First-principles data

With DFT (PBEsol), we obtain for AlAu₂Ca₂Ga₃ (space group Cm) (+2.4% [100] uniaxial strain) a volume of 19.7 Å3/atom.
With PET-OMat-S (machine-learned potential), we obtain for Ti6Co5Ir (space group Immm) (+2% uniaxial strain along [010]) a volume of 13.7 Å3/atom.